According to r²SCAN, tetragonal NbAu3 (space group #139) has a bulk modulus B of 185 GPa.

According to r2SCAN+rVV10, orthorhombic VCrP (space group #62) has a bulk modulus B of 185 GPa.

At the r²SCAN level, tetragonal NbMnCo2Sb2 (space group #122) shows a bulk modulus B of 142 GPa.

At the r²SCAN level, hexagonal Y3Hf2N5 (space group #194) shows a bulk modulus B of 203 GPa.

At the r²SCAN level, monoclinic LiAc2NbO6 (space group #14) shows a bulk modulus B of 92 GPa.

At the r²SCAN level, monoclinic LaMgB5O10 (space group #14) shows a bulk modulus B of 155 GPa.

According to r²SCAN, monoclinic Ca2CrRe2O12 (space group #15) has a bulk modulus B of 46 GPa.

According to r²SCAN, trigonal Y7BeIr16O48 (space group #157) has a bulk modulus B of 144 GPa.

According to r²SCAN, Mg3Al2Si3O12 (space group Ia-3d) has a bulk modulus B of 175 GPa. Measurements on it find a bulk modulus of 176.6 GPa (pyrope, adiabatic).

According to r²SCAN, trigonal KZr3O2N2 (space group #164) has a bulk modulus B of 168 GPa.

At the r²SCAN level, hexagonal In2BP3O12 (space group #176) shows a bulk modulus B of 67 GPa.

According to r²SCAN, orthorhombic W5ReSi12 (space group #67) has a bulk modulus B of 235 GPa.

At the r2SCAN+rVV10 level, monoclinic Cs4ZnSe4 (space group #11) shows a bulk modulus B of 12 GPa.

According to r²SCAN, cubic Ti3VC3N (space group #214) has a bulk modulus B of 287 GPa.

At the r²SCAN level, hexagonal Al3TaW3N8 (space group #194) shows a bulk modulus B of 307 GPa.

According to r²SCAN, cubic Ba2RuO6 (space group #225) has a bulk modulus B of 65 GPa.